Calculated properties

diamond cubic Si (Fd-3m), Y on Si's site, in its lowest form at each charge | hybrid DFT (HSE06) | lowest principal value of the elastic dipole (positive if it expands the crystal) (charge -1, Fermi level at the valence band top): 4.2 eV | middle principal value of the elastic dipole (positive if it expands the crystal) (charge -1, Fermi level at the valence band top): 6.6 eV | highest principal value of the elastic dipole (positive if it expands the crystal) (charge -1, Fermi level at the valence band top): 6.6 eV
4H-silicon carbide (P6_3mc, hexagonal), boron interstitial, in its lowest form at each charge | DD-r²SCAN (remark: not checked against measurements) | lowest principal value of the elastic dipole (positive if it expands the crystal) (charge +2, Fermi level at the valence band top): 3.3 eV | middle principal value of the elastic dipole (positive if it expands the crystal) (charge +2, Fermi level at the valence band top): 3.3 eV | highest principal value of the elastic dipole (positive if it expands the crystal) (charge +2, Fermi level at the valence band top): 5.3 eV